DFT results

Formula & Symmetry & Case & Theory & Remark & Mean Fermi velocity ⟨vF⟩ [10⁵ m/s] \\
\hline
AlZr & Cmcm, No. 63 & keeping the ZrSi lattice & DFT-r2SCAN & doubtful & 4.109 \\
CaPtZn2 & P4/mmm & - & optPBE-vdW & doubtful & 7.690 \\
hcp Cd & P63/mmc, No. 194 & -0.75% uniaxial strain parallel to [11-20] & DFT-HSE06 & doubtful & 13.21 \\
L12 AlTi3 & - & - & HISS & doubtful & 3.507 \\
Ag2GeSc & P4/mmm, No. 123 & - & rVV10 & doubtful & 4.859 \\
AsIn & P4/nmm, No. 129 & - & MS-PBEl & - & 4.499 \\
NiAs-type ScTe & P63/mmc & +2% uniaxial strain along [1-100], other dimensions held & LAK & doubtful & 2.947 \\
ordered Ba0.5Sr0.5 & P63/mmc, No. 194 & - & MS-B86bl & doubtful & 2.220 \\
GaIr2Zr & P4/mmm, No. 123 & - & DFT-HSE06 & doubtful & 7.459 \\
CuMgPtSc & P4mm, No. 99 & - & DFT (LDA) & doubtful & 5.506 \\
AgGaPtZn & P4mm, No. 99 & - & vdW-DF3-opt2 & doubtful & 8.969 \\
BaTeSe2 & P4mm & +2% biaxial strain in the (001) plane & DFT-HSE06 & - & 4.345 \\